Computed values

Task: estimate the ωB97M-V with measured sublimation enthalpies result for the reaction MoO2(acac)2(g) + 1/2 CH3OH(g) → Mo(s) + 4 CH3CHO(g) + 5/2 CO(g) (acac: acetylacetonate) (remark: this method missed its lab check).
Answer: enthalpy of reaction at 298 K 3.39 eV

Task: estimate the CCSD(T) with measured sublimation enthalpies result for the reaction Ir(MeCp)(cod)(g) + 127/8 O2(g) → Ir(s) + 14 CO2(g) + 23/4 H2(g) + 15/4 H2O(g) (cod: 1,5-cyclooctadiene).
Answer: enthalpy of reaction at 298 K -68.52 eV

Q: What does ωB97M(2) with measured sublimation enthalpies give for the reaction Rh(acac)3(g) + 3/2 CH3CH2OH(g) → Rh(s) + 3 Hacac(g) + 3/2 CH3CHO(g) (Hacac: acetylacetone (enol), acac: acetylacetonate) (remark: the same calculation in ωB97M-V missed its lab check)?
A: The enthalpy of reaction at 298 K is 0.47 eV.

Q: What does CCSD(T) with measured sublimation enthalpies give for the reaction Ru(cod)(CO)3(g) + 2 chd(g) → Ru(s) + 10/3 C6H6(g) + 3 CO(g) + 4 H2(g) (chd: 1,3-cyclohexadiene, cod: 1,5-cyclooctadiene)?
A: The enthalpy of reaction at 298 K is 1.24 eV.